Relaxed structures from a DFT study of Ca on Ga's site next to a vacancy of Ga in Ga2O3 (C2/m)

They can include metastable forms and reference structures, such as a clean host or a free molecule. Learned potentials proposed many of the starting structures, and made any amorphous part.

A periodic cell (CaGa66O102, charge +1, net moment 1 μB), relaxed in HSE06:
169
Lattice="-3.3507 -4.5598 -11.2842 -1.3888 -12.1593 5.641 -10.8679 6.0797 -5.6454" pbc="T T T"
Ga -13.618 1.5 -15.254
O -13.03 -4.571 -13.504
O -13.039 -1.513 -13.507
O -13.045 1.517 -13.515
Ga -10.178 -3.05 -12.948
Ga -10.176 -0.014 -12.942
O -9.19 -4.571 -12.67
O -9.197 -1.532 -12.643
Ga -13.411 -6.083 -12.354
Ga -13.382 -3.045 -12.352
Ga -13.39 0.005 -12.339
O -11.543 -6.102 -11.664
O -5.401 -4.573 -11.654
O -11.527 -3.036 -11.663
O -11.519 -0.001 -11.658
O -7.436 -6.085 -10.959
O -13.577 -4.563 -10.953
O -13.596 -7.634 -10.948
O -7.457 -3.066 -10.903
O -13.575 -1.515 -10.942
Ga -11.93 -10.635 -10.319
Ga -11.756 -7.599 -10.257
Ga -11.71 -4.544 -10.26
Ga -5.58 -6.106 -10.217
Ga -5.559 -3.053 -10.231
Ga -11.702 -1.516 -10.238
Ga -11.694 1.521 -10.238
O -9.812 -4.512 -9.976
O -9.813 -7.54 -9.896
O -3.673 -6.124 -9.918
O -9.799 -1.514 -9.903
O -9.784 1.509 -9.916
Ga -8.768 -5.987 -9.686
Ga -8.807 -3.025 -9.599
Ga -8.821 -0.008 -9.567
O -8.896 -10.165 -9.451
O -11.909 -12.101 -9.111
O -12.026 -9.18 -9.143
O -12.105 -6.057 -9.135
O -5.847 -4.569 -9.089
O -12.054 -3.03 -9.087
O -5.89 -1.541 -9.059
O -12.037 0.007 -9.079
O -12.028 3.043 -9.087
O -5.918 -7.631 -9.029
O -8.555 -9.63 -8.334
O -8.201 -5.83 -7.998
O -8.331 -2.989 -7.837
O -8.316 0.019 -7.819
O -8.305 -12.247 -7.735
Ga -11.657 -6.053 -7.354
Ga -5.473 -13.683 -7.308
Ga -5.415 -10.662 -7.3
Ga -11.647 -9.158 -7.346
Ga -5.344 -7.6 -7.267
Ga -5.456 -4.561 -7.301
Ga -11.562 -3.036 -7.319
Ga -5.438 -1.529 -7.287
Ga -11.551 0.002 -7.31
Ga -11.589 3.022 -7.309
O -10.747 -7.606 -7.246
O -4.446 -12.186 -7.023
O -10.581 -10.646 -7.032
O -4.404 -9.153 -7.043
O -4.416 -6.053 -7.024
O -10.599 -4.572 -7.049
O -4.448 -3.048 -7.011
O -10.574 -1.516 -7.012
O -10.571 1.525 -7.012
O -10.609 4.543 -7.039
Ca -8.615 -7.664 -6.927
Ga -8.668 -4.536 -6.695
Ga -2.55 -3.049 -6.689
Ga -8.658 -1.504 -6.666
Ga -8.654 1.538 -6.678
Ga -8.683 -13.766 -6.632
Ga -8.722 -10.822 -6.508
O -6.781 -13.7 -5.976
O -6.788 -10.646 -6.046
O -12.928 -9.147 -6.006
O -12.93 -6.069 -6.001
O -6.754 -4.533 -5.981
O -6.767 -1.501 -5.986
O -6.752 1.56 -6.004
O -6.61 -7.634 -5.926
O -8.812 -9.292 -5.283
O -8.796 -5.967 -5.261
O -2.707 -4.563 -5.285
O -8.819 -3.019 -5.274
O -2.7 -1.521 -5.293
O -8.808 0.023 -5.271
O -8.807 3.063 -5.287
O -8.843 -12.24 -5.201
Ga -6.917 -12.194 -4.555
Ga -6.914 -9.124 -4.606
Ga -13.058 -7.602 -4.61
Ga -6.946 -6.083 -4.598
Ga -6.935 -3.047 -4.583
Ga -6.925 0.011 -4.594
Ga -6.887 3.067 -4.618
O -11.122 -7.609 -4.351
O -5.048 -15.196 -4.275
O -5.015 -12.17 -4.278
O -5.009 -9.148 -4.252
O -11.176 -4.555 -4.276
O -11.143 -1.52 -4.274
O -5.019 0.036 -4.279
O -11.137 1.513 -4.271
O -5.031 -6.08 -4.225
O -5.025 -3.02 -4.246
Ga -4.047 -13.694 -3.979
Ga -4.017 -10.657 -3.978
Ga -10.16 -9.139 -4.008
Ga -4.049 -7.61 -4.001
Ga -10.158 -6.069 -4.024
Ga -4.053 -4.553 -3.998
Ga -10.169 -3.049 -3.998
Ga -4.04 -1.493 -4.008
Ga -10.148 -0.008 -3.983
Ga -10.148 3.033 -3.994
O -7.236 1.558 -3.452
O -7.246 -10.657 -3.446
O -7.3 -7.608 -3.427
O -7.219 -4.555 -3.385
O -7.264 -1.516 -3.435
O -3.565 -13.696 -2.213
O -3.574 -10.658 -2.2
O -9.714 -9.119 -2.225
O -3.598 -7.618 -2.216
O -9.753 -6.087 -2.226
O -3.624 -4.554 -2.207
O -9.71 -3.047 -2.224
O -3.591 -1.518 -2.231
O -3.587 1.504 -2.206
Ga -6.808 -10.645 -1.672
Ga -6.823 -7.603 -1.662
Ga -6.847 -1.521 -1.662
Ga -6.808 -4.577 -1.606
O -5.831 -12.17 -1.377
O -5.838 -9.119 -1.364
O -12.002 -4.562 -1.401
O -5.857 -6.101 -1.206
O -5.879 -3.031 -1.205
Ga -3.923 -9.141 -1.054
Ga -10.099 -7.614 -1.098
Ga -3.913 -6.119 -1.087
Ga -10.106 -4.555 -1.108
Ga -3.939 -3.003 -1.089
Ga -3.924 -0.013 -1.063
Ga -3.932 -12.174 -1.045
O -2.034 -9.114 -0.369
O -8.174 -7.55 -0.356
O -2.026 -6.083 -0.37
O -8.199 -4.607 -0.353
O -2.063 -3.067 -0.351
O -3.976 -4.577 0.246
O -10.348 -6.108 0.321
O -4.098 -10.624 0.361
O -4.058 -7.592 0.356
Ga -2.213 -10.639 1.046
Ga -2.16 -7.605 1.016
Ga -2.164 -4.573 1.108
O -6.351 -9.006 1.392
Ga -5.434 -10.596 1.658
Ga -5.213 -7.598 1.773
O -2.547 -12.17 2.191
O -2.579 -9.104 2.197
O -2.535 -6.1 2.209
Ga -2.111 -12.17 3.968

A periodic cell (CaGa66O102, net moment 2 μB), relaxed in HSE06:
169
Lattice="-3.3507 -4.5598 -11.2842 -1.3888 -12.1593 5.641 -10.8679 6.0797 -5.6454" pbc="T T T"
Ga -13.521 1.503 -15.274
O -13.059 -4.571 -13.483
O -13.058 -1.522 -13.5
O -13.034 1.526 -13.499
Ga -10.173 -0.013 -12.977
Ga -10.163 -3.059 -12.934
O -9.207 -1.532 -12.641
O -9.204 -4.552 -12.496
Ga -13.455 -6.09 -12.355
Ga -13.419 -3.033 -12.36
Ga -13.368 0.008 -12.334
O -11.498 -0.041 -11.651
O -11.542 -6.051 -11.61
O -5.33 -4.501 -11.649
O -11.517 -3.102 -11.624
O -7.32 -6.097 -11.047
O -13.595 -7.58 -10.935
O -13.683 -4.556 -10.94
O -7.414 -3.043 -10.901
O -13.55 -1.554 -10.921
Ga -11.706 -10.669 -10.282
Ga -11.752 -7.61 -10.253
Ga -11.911 -4.58 -10.292
Ga -5.508 -3.047 -10.261
Ga -11.638 -1.547 -10.251
Ga -5.627 -6.081 -10.219
Ga -11.669 1.51 -10.239
O -9.822 -7.685 -9.871
O -3.669 -6.079 -9.904
O -9.716 -1.615 -9.881
O -9.768 1.491 -9.93
Ga -8.753 -9.231 -9.711
Ga -8.788 -0.029 -9.626
Ga -8.582 -3.03 -9.503
O -9.154 -4.925 -9.421
O -12.047 -12.181 -9.103
O -12.095 -9.156 -9.143
O -12.044 -6.034 -9.121
O -5.893 -4.538 -9.065
O -11.911 -3.102 -9.101
O -5.912 -1.534 -9.072
O -11.987 -0.035 -9.094
O -11.986 3.035 -9.089
O -5.915 -7.596 -9.029
O -8.671 -5.519 -8.384
O -8.217 -9.379 -8.012
O -8.351 -12.226 -7.85
O -8.315 0.026 -7.849
O -8.289 -2.935 -7.727
Ga -11.649 -9.149 -7.362
Ga -5.47 -10.641 -7.325
Ga -5.341 -7.59 -7.283
Ga -11.637 -6.041 -7.333
Ga -5.402 -4.538 -7.307
Ga -11.57 -3.021 -7.292
Ga -5.45 -1.509 -7.298
Ga -11.567 0.003 -7.309
Ga -11.55 3.028 -7.307
O -10.746 -7.597 -7.232
O -10.608 -10.638 -7.06
O -4.472 -12.164 -7.039
O -4.433 -9.148 -7.031
Ca -8.602 -7.504 -7.01
O -4.393 -6.046 -7.016
O -10.591 -4.542 -6.997
O -4.431 -3.014 -7.01
O -10.575 -1.512 -7.006
O -10.559 1.506 -7.027
O -10.568 4.556 -7.044
Ga -8.677 -13.717 -6.679
Ga -8.678 -10.669 -6.712
Ga -2.527 -3.032 -6.69
Ga -8.659 1.553 -6.708
Ga -8.668 -1.42 -6.633
Ga -8.713 -4.363 -6.516
O -6.782 -4.555 -6.053
O -6.777 -13.686 -6.001
O -6.769 -10.67 -6.007
O -12.918 -9.138 -6.005
O -6.623 -7.553 -5.957
O -12.926 -6.047 -6.005
O -6.761 -1.492 -5.958
O -6.784 1.527 -6.005
O -8.843 -12.193 -5.284
O -8.811 -9.218 -5.303
O -8.813 -5.903 -5.312
O -2.679 -4.569 -5.275
O -2.685 -1.515 -5.297
O -8.823 0.013 -5.254
O -8.836 3.034 -5.296
O -8.823 -2.952 -5.193
Ga -6.967 -12.161 -4.6
Ga -6.975 -9.1 -4.635
Ga -13.048 -7.605 -4.604
Ga -6.914 -6.07 -4.63
Ga -6.928 0.006 -4.565
Ga -6.949 3.027 -4.609
Ga -6.91 -2.996 -4.542
O -11.114 -7.601 -4.361
O -5.007 -15.201 -4.253
O -5.059 -12.182 -4.262
O -5.063 -9.1 -4.258
O -5.005 -6.059 -4.26
O -11.166 -4.547 -4.28
O -5.014 -3.038 -4.287
O -11.168 -1.512 -4.274
O -5.027 0.004 -4.268
O -11.153 1.524 -4.258
Ga -4.045 -13.677 -3.968
Ga -4.143 -10.637 -3.961
Ga -10.146 -9.143 -4.036
Ga -4.047 -7.596 -3.996
Ga -10.155 -6.067 -4.03
Ga -4.018 -4.548 -3.973
Ga -4.029 -1.514 -4.011
Ga -10.182 0.005 -3.971
Ga -10.178 3.053 -3.999
Ga -10.21 -3.028 -3.944
O -7.331 -7.573 -3.463
O -7.267 -10.638 -3.44
O -7.236 -4.537 -3.449
O -7.224 -1.501 -3.363
O -7.28 1.512 -3.419
O -3.562 -1.531 -2.267
O -3.555 -13.663 -2.205
O -3.595 -10.631 -2.211
O -9.723 -9.115 -2.245
O -3.57 -7.603 -2.222
O -9.72 -6.075 -2.248
O -3.582 -4.53 -2.203
O -9.704 -3.035 -2.196
O -3.613 1.477 -2.178
Ga -6.833 -10.63 -1.666
Ga -6.839 -7.591 -1.697
Ga -6.825 -4.564 -1.669
Ga -6.795 -1.515 -1.573
O -5.842 -12.152 -1.373
O -5.849 -9.106 -1.385
O -5.833 -6.083 -1.403
O -11.956 -4.545 -1.397
O -5.87 -3.058 -1.221
Ga -10.056 -7.599 -1.093
Ga -3.914 -6.068 -1.076
Ga -10.063 -4.576 -1.072
Ga -3.939 -12.15 -1.038
Ga -3.944 -9.106 -1.045
Ga -3.893 -2.994 -1.01
Ga -3.895 -0.076 -1.006
O -2.05 -9.114 -0.373
O -8.185 -7.61 -0.4
O -2.037 -6.1 -0.382
O -8.192 -4.561 -0.395
O -1.978 -3.111 -0.349
O -10.24 -6.097 0.324
O -4.068 -4.586 0.323
O -4.103 -10.633 0.367
O -4.101 -7.605 0.356
Ga -2.213 -10.639 1.044
Ga -2.214 -7.596 1.029
Ga -2.196 -4.546 1.048
O -6.458 -6.145 1.292
O -6.433 -9.146 1.367
Ga -5.427 -10.647 1.685
Ga -5.444 -7.631 1.659
O -2.517 -12.168 2.194
O -2.553 -9.121 2.194
O -2.508 -6.084 2.176
Ga -2.068 -12.156 3.971
Ga -2.109 -9.124 3.972

A periodic cell (CaGa66O102, charge -2), relaxed in HSE06:
169
Lattice="-3.3507 -4.5598 -11.2842 -1.3888 -12.1593 5.641 -10.8679 6.0797 -5.6454" pbc="T T T"
Ga -13.517 1.5 -15.277
O -13.033 -4.575 -13.471
O -13.049 -1.544 -13.486
O -13.06 1.509 -13.494
Ga -10.173 -0.01 -12.976
Ga -10.155 -3.058 -12.934
O -9.181 -4.555 -12.558
O -9.199 -1.528 -12.649
Ga -13.38 -6.093 -12.3
Ga -13.381 -3.061 -12.311
Ga -13.376 -0.009 -12.329
O -11.503 -0.034 -11.655
O -11.485 -6.045 -11.584
O -5.315 -4.493 -11.648
O -11.471 -3.095 -11.596
O -7.315 -6.093 -11.053
O -13.521 -7.591 -10.926
O -13.581 -4.554 -10.905
O -7.402 -3.033 -10.897
O -13.551 -1.544 -10.918
Ga -11.712 -10.667 -10.269
Ga -5.494 -3.037 -10.256
Ga -11.598 -7.628 -10.169
Ga -5.631 -6.084 -10.219
Ga -11.722 -4.613 -10.187
Ga -11.635 -1.542 -10.241
Ga -11.676 1.516 -10.242
O -3.66 -6.093 -9.901
O -9.726 -1.584 -9.892
O -9.771 1.493 -9.927
Ga -8.836 -9.19 -9.741
O -9.827 -7.719 -9.746
Ga -8.775 -0.025 -9.63
Ga -8.646 -3.07 -9.537
O -9.54 -4.686 -9.433
O -12.058 -12.196 -9.101
O -12.159 -9.19 -9.106
O -12.102 -6.066 -9.058
O -5.847 -4.537 -9.078
O -11.993 -3.06 -9.083
O -5.864 -1.52 -9.076
O -11.999 -0.019 -9.094
O -11.999 3.036 -9.084
O -5.914 -7.603 -9.03
O -8.825 -5.398 -8.394
O -8.179 -9.424 -8.054
O -8.346 -12.234 -7.839
O -8.26 -2.879 -7.767
O -8.317 0.041 -7.848
Ga -11.634 -9.133 -7.35
Ca -8.633 -7.403 -7.37
Ga -5.418 -13.676 -7.298
Ga -5.436 -10.652 -7.317
Ga -5.348 -7.613 -7.279
Ga -11.617 -6.04 -7.295
Ga -5.406 -4.55 -7.311
Ga -11.619 -2.985 -7.292
Ga -5.445 -1.513 -7.296
Ga -11.572 0.021 -7.311
Ga -11.558 3.039 -7.306
O -10.605 -10.64 -7.061
O -4.42 -12.163 -7.02
O -4.408 -9.155 -7.018
O -10.777 -7.596 -7.006
O -4.402 -6.066 -7.02
O -4.436 -3.024 -7.009
O -10.588 -1.493 -7.01
O -10.563 1.52 -7.025
O -10.568 4.558 -7.03
O -10.703 -4.489 -6.885
Ga -8.666 -13.713 -6.659
Ga -8.666 -10.642 -6.73
Ga -8.765 -4.396 -6.677
Ga -2.532 -3.042 -6.686
Ga -8.659 1.556 -6.707
Ga -8.673 -1.427 -6.646
O -6.801 -4.566 -6.092
O -6.747 -13.68 -5.999
O -6.742 -10.683 -6.009
O -12.933 -9.154 -5.995
O -6.689 -7.571 -6.021
O -12.948 -6.044 -5.975
O -6.757 -1.485 -5.962
O -6.78 1.523 -6.008
O -8.835 -5.922 -5.376
O -8.821 -12.199 -5.277
O -8.81 -9.251 -5.308
O -2.697 -4.579 -5.273
O -2.698 -1.522 -5.286
O -8.828 0.01 -5.253
O -8.837 3.021 -5.293
O -8.829 -2.976 -5.243
Ga -6.984 -9.097 -4.676
Ga -6.97 -6.084 -4.701
Ga -6.927 -12.154 -4.603
Ga -13.053 -7.6 -4.598
Ga -6.942 -3.02 -4.574
Ga -6.934 -0.008 -4.562
Ga -6.946 3.023 -4.615
O -4.977 -15.188 -4.258
O -5.004 -12.175 -4.261
O -5.049 -9.11 -4.275
O -11.138 -7.602 -4.276
O -5.036 -6.074 -4.287
O -5.033 -3.049 -4.308
O -11.153 -1.527 -4.27
O -5.03 -0.004 -4.26
O -11.155 1.512 -4.252
O -11.173 -4.553 -4.223
Ga -10.141 -9.14 -4.053
Ga -10.135 -6.073 -4.061
Ga -3.978 -13.675 -3.973
Ga -4.074 -10.628 -3.969
Ga -4.057 -7.595 -3.993
Ga -4.048 -4.563 -3.978
Ga -10.178 -3.042 -3.956
Ga -4.043 -1.531 -4.001
Ga -10.179 -0.006 -3.954
Ga -10.173 3.037 -3.986
O -7.333 -7.582 -3.49
O -7.266 -4.562 -3.481
O -7.246 -10.638 -3.447
O -7.244 -1.515 -3.378
O -7.278 1.509 -3.421
O -9.72 -9.118 -2.25
O -9.705 -6.074 -2.262
O -3.543 -1.536 -2.268
O -3.57 -13.668 -2.188
O -3.61 -10.619 -2.19
O -3.586 -7.598 -2.216
O -3.571 -4.545 -2.218
O -9.668 -3.027 -2.199
O -3.602 1.483 -2.171
Ga -6.829 -10.631 -1.672
Ga -6.854 -7.588 -1.718
Ga -6.83 -4.569 -1.699
Ga -6.779 -1.527 -1.581
O -5.843 -12.151 -1.36
O -5.86 -9.099 -1.384
O -5.837 -6.089 -1.426
O -11.926 -4.543 -1.383
O -5.833 -3.07 -1.374
Ga -10.05 -7.593 -1.11
Ga -3.923 -6.061 -1.066
Ga -10.021 -4.564 -1.067
Ga -3.939 -12.15 -1.03
Ga -3.962 -9.098 -1.027
Ga -3.911 -3.002 -1.007
Ga -3.888 -0.072 -0.998
O -8.19 -7.629 -0.411
O -2.037 -6.102 -0.379
O -8.169 -4.599 -0.401
O -2.08 -9.089 -0.348
O -1.981 -3.117 -0.346
O -10.236 -6.113 0.319
O -4.076 -4.6 0.315
O -4.112 -10.625 0.383
O -4.108 -7.598 0.369
Ga -2.207 -7.603 1.035
Ga -2.214 -4.556 1.049
Ga -2.212 -10.639 1.059
O -6.476 -6.173 1.282
O -6.432 -9.149 1.373
Ga -5.433 -10.652 1.7
Ga -5.446 -7.624 1.675
O -2.534 -12.162 2.212
O -2.544 -9.119 2.216
O -2.47 -6.098 2.184
Ga -2.051 -12.145 3.976

A periodic cell (CaGa66O102, charge -2), relaxed in HSE06:
169
Lattice="-3.3507 -4.5598 -11.2842 -1.3888 -12.1593 5.641 -10.8679 6.0797 -5.6454" pbc="T T T"
Ga -13.531 -1.537 -15.25
Ga -13.531 1.515 -15.234
O -13.069 -4.553 -13.536
O -13.062 -1.537 -13.487
O -13.086 1.442 -13.472
Ga -10.177 -2.993 -12.952
Ga -10.163 0.085 -12.942
O -9.199 -1.465 -12.668
O -9.198 -4.516 -12.646
Ga -13.4 -6.08 -12.409
Ga -13.408 -3.053 -12.352
Ga -13.395 -0.033 -12.295
O -11.559 -6.087 -11.745
O -11.527 -3.024 -11.674
O -5.429 -4.585 -11.63
O -11.491 -0.008 -11.637
O -13.602 -7.607 -10.972
O -7.358 -6.085 -11.032
O -13.586 -4.55 -10.992
O -7.459 -3.057 -10.933
O -13.571 -1.525 -10.913
Ga -11.732 -7.599 -10.282
Ga -11.723 -4.543 -10.291
Ga -11.674 -10.613 -10.217
Ga -5.544 -6.091 -10.173
Ga -5.595 -3.061 -10.236
Ga -11.649 -1.533 -10.222
Ga -11.63 1.523 -10.245
O -9.857 -7.54 -9.866
O -3.64 -6.095 -9.912
O -9.851 -4.61 -9.865
O -9.732 -1.565 -9.921
O -9.72 1.53 -9.895
Ga -8.806 -8.992 -9.63
Ga -8.803 -3.155 -9.624
Ga -8.776 -0.023 -9.627
O -11.925 -6.071 -9.156
O -12.01 -12.137 -9.078
O -12.009 -9.106 -9.086
O -5.868 -7.622 -9.076
O -5.881 -4.576 -9.058
O -12 -3.038 -9.091
O -5.907 -1.537 -9.109
O -11.969 -0.01 -9.083
O -11.991 2.995 -9.039
Ga -10.09 -6.07 -8.613
O -8.345 -12.121 -7.859
O -8.276 -9.104 -7.87
O -8.353 -6.079 -7.899
O -8.272 -3.055 -7.864
O -8.317 -0.032 -7.849
Ga -5.436 -13.684 -7.3
Ga -5.45 -10.653 -7.327
Ga -11.569 -8.949 -7.307
Ga -5.425 -7.615 -7.298
Ga -5.41 -4.571 -7.287
Ga -11.56 -3.205 -7.316
Ga -5.472 -1.532 -7.321
Ga -11.543 -0.077 -7.307
Ga -11.541 2.992 -7.279
O -4.453 -12.162 -7.006
O -10.585 -10.537 -7.036
O -4.447 -9.14 -7.045
O -10.501 -7.453 -7.02
O -4.441 -6.103 -7.012
O -10.496 -4.703 -7.022
O -4.454 -3.042 -7.017
O -10.576 -1.615 -7.033
O -10.566 1.465 -6.991
O -10.576 4.541 -6.999
Ga -8.679 -13.634 -6.692
Ga -8.683 -10.599 -6.703
Ga -8.564 -7.582 -6.712
Ga -8.556 -4.574 -6.706
Ga -2.516 -3.086 -6.677
Ga -8.676 -1.561 -6.697
Ga -8.657 1.487 -6.703
O -6.785 -13.676 -6.017
O -6.778 -10.652 -6.022
O -12.879 -9.162 -6.002
O -6.752 -7.597 -6.002
O -6.739 -4.563 -5.986
O -6.79 -1.535 -5.994
O -6.794 1.544 -5.999
O -12.697 -6.096 -5.723
Ga -10.806 -6.093 -5.475
O -8.85 -6.078 -5.366
O -8.831 -12.157 -5.295
O -8.814 -9.113 -5.289
O -2.693 -4.61 -5.263
O -8.808 -3.048 -5.282
O -8.819 -0.009 -5.291
O -8.834 3.043 -5.255
O -2.675 -1.695 -5.208
Ga -6.937 -12.158 -4.599
Ga -6.959 -9.11 -4.603
Ga -7.039 -6.069 -4.558
Ga -6.942 -3.022 -4.584
Ga -6.92 0.004 -4.605
Ga -6.938 3.055 -4.586
Ga -13.097 -7.599 -4.512
O -5.076 -15.248 -4.347
O -5.065 -9.082 -4.35
O -11.169 -7.575 -4.286
O -5.077 -6.07 -4.273
O -11.185 -4.613 -4.301
O -11.13 -1.566 -4.28
O -4.999 0.025 -4.273
O -11.154 1.505 -4.286
O -5.014 -12.16 -4.239
O -5.042 -3.039 -4.249
Ga -4.076 -13.738 -4.028
Ga -4.056 -10.586 -4.048
Ga -10.162 -9.042 -3.981
Ga -4.07 -7.581 -3.984
Ga -4.06 -4.568 -4.002
Ga -10.176 -3.151 -4.015
Ga -4.031 -1.52 -3.994
Ga -10.175 -0.031 -4.019
O -7.301 -10.628 -3.465
O -7.299 -7.6 -3.43
O -7.299 -4.538 -3.429
O -7.242 -1.497 -3.427
O -7.265 1.532 -3.444
O -3.481 -13.981 -2.361
O -3.48 -10.358 -2.372
O -9.733 -9.13 -2.188
O -3.618 -7.53 -2.216
O -3.595 -4.565 -2.224
O -9.748 -3.067 -2.236
O -3.636 -1.512 -2.188
O -3.617 1.578 -2.217
O -9.649 -6.102 -2.137
Ga -6.853 -10.639 -1.681
Ga -6.825 -7.6 -1.662
Ga -6.838 -4.551 -1.664
Ga -6.797 -1.5 -1.641
O -5.956 -12.166 -1.421
O -5.853 -9.119 -1.386
O -5.857 -6.068 -1.373
O -11.978 -4.585 -1.393
O -5.847 -3.045 -1.353
Ca -3.732 -12.165 -1.187
Ga -3.906 -9.081 -1.067
Ga -3.937 -3.08 -1.082
Ga -3.946 0.069 -1.096
Ga -10.082 -7.65 -0.99
Ga -3.938 -6.067 -1.037
Ga -10.097 -4.532 -1.032
O -2.015 -9.082 -0.381
O -8.181 -7.573 -0.373
O -2.024 -6.072 -0.374
O -8.204 -4.586 -0.4
O -2.039 -3.048 -0.363
O -4.064 -10.469 0.411
O -4.085 -7.552 0.352
O -10.233 -6.08 0.394
O -4.097 -4.537 0.354
Ga -2.167 -7.628 1.012
Ga -2.202 -4.575 1.035
Ga -2.24 -10.671 1.126
O -6.428 -9.064 1.363
O -6.405 -6.012 1.356
Ga -5.421 -10.584 1.629
Ga -5.428 -7.537 1.643
O -2.531 -9.099 2.223
O -2.518 -6.099 2.179
O -2.713 -12.175 2.317
Ga -2.107 -12.188 4.016

A periodic cell (CaGa66O102, charge -3, net moment 1 μB), relaxed in HSE06:
169
Lattice="-3.3507 -4.5598 -11.2842 -1.3888 -12.1593 5.641 -10.8679 6.0797 -5.6454" pbc="T T T"
Ga -13.52 1.502 -15.281
O -13.033 -4.574 -13.474
O -13.049 -1.54 -13.491
O -13.06 1.513 -13.498
Ga -10.176 -0.007 -12.979
Ga -10.159 -3.054 -12.937
O -9.199 -1.524 -12.653
O -9.182 -4.552 -12.561
Ga -13.382 -6.091 -12.304
Ga -13.382 -3.058 -12.316
Ga -13.377 -0.005 -12.334
O -11.503 -0.03 -11.656
O -11.486 -6.045 -11.585
O -5.319 -4.492 -11.649
O -11.473 -3.092 -11.598
O -7.321 -6.091 -11.055
O -13.524 -7.589 -10.931
O -13.584 -4.553 -10.91
O -7.406 -3.031 -10.902
O -13.553 -1.541 -10.924
Ga -11.715 -10.663 -10.271
Ga -5.499 -3.035 -10.258
Ga -11.598 -7.625 -10.173
Ga -5.636 -6.081 -10.221
Ga -11.727 -4.611 -10.191
Ga -11.639 -1.54 -10.244
Ga -11.678 1.519 -10.245
O -3.667 -6.09 -9.905
O -9.728 -1.583 -9.895
O -9.773 1.496 -9.93
Ga -8.837 -9.187 -9.744
O -9.827 -7.715 -9.745
Ga -8.777 -0.023 -9.634
Ga -8.649 -3.069 -9.541
O -9.53 -4.694 -9.434
O -12.061 -12.191 -9.105
O -12.16 -9.185 -9.109
O -12.105 -6.065 -9.061
O -5.855 -4.534 -9.08
O -11.995 -3.059 -9.085
O -5.871 -1.517 -9.08
O -12.004 -0.016 -9.097
O -12.005 3.039 -9.087
O -5.923 -7.6 -9.033
O -8.819 -5.402 -8.39
O -8.179 -9.421 -8.057
O -8.316 0.043 -7.852
O -8.345 -12.23 -7.844
O -8.26 -2.878 -7.771
Ga -11.636 -9.13 -7.352
Ca -8.633 -7.402 -7.369
Ga -5.423 -13.674 -7.302
Ga -5.439 -10.65 -7.32
Ga -5.35 -7.61 -7.283
Ga -11.62 -6.037 -7.297
Ga -5.41 -4.547 -7.314
Ga -11.622 -2.981 -7.294
Ga -5.45 -1.51 -7.299
Ga -11.575 0.025 -7.314
Ga -11.562 3.042 -7.309
O -10.605 -10.636 -7.066
O -4.422 -12.161 -7.024
O -4.41 -9.152 -7.022
O -10.778 -7.593 -7.008
O -4.404 -6.063 -7.024
O -4.439 -3.02 -7.013
O -10.589 -1.49 -7.013
O -10.564 1.524 -7.029
O -10.57 4.561 -7.034
O -10.703 -4.486 -6.89
Ga -8.667 -13.71 -6.664
Ga -8.667 -10.64 -6.734
Ga -8.766 -4.394 -6.68
Ga -2.534 -3.039 -6.69
Ga -8.675 -1.424 -6.65
Ga -8.661 1.559 -6.711
O -6.804 -4.563 -6.093
O -6.751 -13.677 -6.001
O -6.745 -10.679 -6.012
O -12.934 -9.15 -5.997
O -6.691 -7.568 -6.025
O -12.95 -6.041 -5.977
O -6.76 -1.483 -5.964
O -6.782 1.526 -6.01
O -8.838 -5.922 -5.382
O -8.824 -12.195 -5.283
O -8.813 -9.244 -5.316
O -2.7 -4.575 -5.278
O -2.701 -1.52 -5.291
O -8.831 0.014 -5.258
O -8.84 3.027 -5.299
O -8.832 -2.973 -5.248
Ga -6.988 -9.093 -4.68
Ga -6.973 -6.081 -4.704
Ga -6.932 -12.151 -4.606
Ga -13.057 -7.597 -4.601
Ga -6.946 -3.017 -4.577
Ga -6.938 -0.004 -4.565
Ga -6.949 3.027 -4.618
O -4.982 -15.185 -4.261
O -5.009 -12.172 -4.264
O -5.054 -9.107 -4.279
O -11.141 -7.599 -4.278
O -5.04 -6.071 -4.29
O -5.037 -3.047 -4.309
O -11.157 -1.524 -4.272
O -5.034 -0.001 -4.262
O -11.159 1.516 -4.254
O -11.176 -4.551 -4.226
Ga -10.142 -9.136 -4.058
Ga -10.136 -6.07 -4.064
Ga -3.981 -13.673 -3.977
Ga -4.076 -10.625 -3.973
Ga -4.058 -7.592 -3.997
Ga -4.048 -4.561 -3.981
Ga -10.18 -3.039 -3.959
Ga -4.045 -1.528 -4.004
Ga -10.18 -0.002 -3.957
Ga -10.175 3.041 -3.99
O -7.253 -10.634 -3.452
O -7.339 -7.579 -3.495
O -7.272 -4.56 -3.484
O -7.249 -1.511 -3.381
O -7.282 1.513 -3.425
O -9.718 -9.115 -2.255
O -9.704 -6.071 -2.264
O -3.544 -1.533 -2.27
O -3.57 -13.665 -2.192
O -3.609 -10.616 -2.195
O -3.585 -7.596 -2.22
O -3.571 -4.541 -2.221
O -9.668 -3.025 -2.202
O -3.602 1.485 -2.175
Ga -6.834 -10.628 -1.677
Ga -6.857 -7.585 -1.723
Ga -6.833 -4.566 -1.702
Ga -6.783 -1.524 -1.584
O -5.845 -12.148 -1.366
O -5.861 -9.096 -1.39
O -5.839 -6.086 -1.43
O -11.929 -4.541 -1.386
O -5.835 -3.067 -1.377
Ga -10.051 -7.591 -1.114
Ga -3.925 -6.058 -1.07
Ga -10.024 -4.561 -1.069
Ga -3.941 -12.147 -1.035
Ga -3.963 -9.096 -1.032
Ga -3.914 -2.999 -1.01
Ga -3.891 -0.069 -1.001
O -8.191 -7.624 -0.413
O -2.039 -6.098 -0.38
O -8.169 -4.594 -0.401
O -2.082 -9.087 -0.35
O -1.985 -3.113 -0.348
O -10.239 -6.109 0.315
O -4.08 -4.596 0.311
O -4.115 -10.622 0.377
O -4.11 -7.594 0.364
Ga -2.211 -7.6 1.033
Ga -2.217 -4.553 1.047
Ga -2.215 -10.636 1.056
O -6.478 -6.169 1.28
O -6.435 -9.146 1.37
Ga -5.434 -10.65 1.696
Ga -5.447 -7.623 1.671
O -2.541 -12.159 2.208
O -2.551 -9.116 2.212
O -2.477 -6.095 2.181
Ga -2.056 -12.142 3.973
